Calculated properties

Crystal & System & Method & Remark & Result \\
\hline
(V_O + N) complex near the SiO$_{2}$/4H-SiC interface, polar faces & in a-SiO$_{2}$ 0.9 Å from interface 1, the Si-face 4H-SiC(0001)/a-SiO$_{2}$ interface & HSE06 hybrid DFT & one site in one model; not checked against measurements & passivation reaction energy E$_{r}$ w.r.t. N$_{2}$ molecules, with the Fermi energy at the centre of the 4H-SiC band gap (negative values exothermic) -0.64 eV; reaction energy of passivation by NH$_{3}$ with 3/2 H$_{2}$ released (negative if exothermic), E$_{F}$ at mid-gap of 4H-SiC 0.47 eV \\
V_O + N near the interface of a-HfO$_{2}$ on a-SiO$_{2}$ & z = 2.7 Å into amorphous HfO$_{2}$, with z = 0 at interface 1 & HSE06 hybrid DFT & one site in one model; includes a wider rearrangement of the stack; a lower structure may be missing; not checked against measurements & reaction energy of passivation with N$_{2}$ as the atomic reservoir, E$_{F}$ at midgap of amorphous HfO$_{2}$ (negative if exothermic) 1.08 eV; defect passivation energy using NH$_{3}$ precursor, 3/2 H$_{2}$ released, mid-gap Fermi level of amorphous HfO$_{2}$ (negative = energy released) 2.20 eV \\
V_O + N near the interface of a-HfO$_{2}$ on a-In$_{2}$O$_{3}$ & z = 2.4 Å into amorphous In$_{2}$O$_{3}$, with z = 0 at interface 1 & HISS & one site in one model; a lower structure may be missing; includes a wider rearrangement of the stack; not checked against measurements & reaction energy of passivation with N$_{2}$ as the atomic reservoir, E$_{F}$ at midgap of amorphous In$_{2}$O$_{3}$ (negative if exothermic) 0.69 eV; defect passivation energy using NH$_{3}$ precursor, 3/2 H$_{2}$ released, mid-gap Fermi level of amorphous In$_{2}$O$_{3}$ (negative = energy released) 1.92 eV \\